First-principles data

a-Al2O3 with a surface OH coverage of 7.2 per nm², reaction Ru(tmm)(CO)3 → Ru(tmm)(CO)2* + CO (Ru(tmm)(CO)3 = tricarbonyl(trimethylenemethane)ruthenium) at a full inhibitor layer of acetylacetone (enol) (bound by Hacac + OH* → C5H7O2* + H2O; 3.6 per nm²), less one molecule per cell,, supercell area of 1.11 nm²
functional: ωB97M-V//r²SCAN+rVV10
remark: not checked against measurements; one patch of a glass that a learned potential made; the slab has a lower form
reaction energy to the adsorbed products, relative to the separated reactants: 1.05 eV
overall reaction energy, separated reactants to separated products: 1.14 eV

Cu2O(100) with 5.6 bridging OH per nm² (a model of copper's native oxide), reaction O-H* + Ti(NMe2)4 → O-Ti(NMe2)3* + HNMe2 (Ti(NMe2)4 = tetrakis(dimethylamido)titanium), 1.43 nm² cell, gas at 10 Pa
functional: transition-state theory on rev-vdW-DF2//r²SCAN+rVV10
remark: this method missed its lab check on sticking probabilities
Arrhenius E_a of the reaction from the adsorbed state at 250 °C: 0.18 eV
base-10 logarithm of the unimolecular rate constant from the adsorbed state in s⁻¹ at 250 °C: 8.9
log10 k_r (reverse reaction, k_r in s⁻¹) at 250 °C: 7.9
log10 of the reactive sticking probability at 250 °C: -2.1

tetragonal LaC2 in I4/mmm, r2SCAN structure
functional: HSE06 + Boltzmann transport with a constant mean free path
remark: the same calculation in r2SCAN missed its lab check
Hall carrier concentration n_H at 295 K (from the magnitude of the mean R_H): 2.24 ×10²² cm⁻³
ratio of Hall mobility to mean free path (in nm) at 295 K: 2.22 cm2/V·s

gas-phase reaction SiHCl3 + H2O → SiHCl2(OH) + HCl
functional: transition-state theory on ωB97M-V//PBE0-D3(BJ)
remark: not checked against measurements; the barrier from the reactants' complex may be much higher
lg(k′/s⁻¹) at 200 °C and 100 Pa coreactant partial pressure, pseudo-first-order: -5.4
lg(k′/s⁻¹) at 300 °C and 100 Pa coreactant partial pressure, pseudo-first-order: -4.0
lg(k′/s⁻¹) at 400 °C and 100 Pa coreactant partial pressure, pseudo-first-order: -3.0